{"compound": "bare Cu(111)", "system": "ordered monolayer of the carboxylic acid C13H26O2 (R-COOH → RCOO* + ½ H2, R = dodecyl), 5.21 molecules per nm², 2 per cell", "method": "optB88-vdW on rev-vdW-DF2 geometries", "remark": "not checked against measurements; noisy by about 0.05 eV", "work function of the uncoated surface [eV]": 5.09}